Simulation summary

HISS run on an O vacancy with added F near the interface of amorphous HfO2 on amorphous SiO2, 1.5 Å into the amorphous SiO2 from interface 1 (remark: one site in one model; shallow levels aren't counted) finished: stable charge state at the VBM of amorphous HfO2 = 1 e, q at EF = E_CBM of amorphous HfO2 = -1 e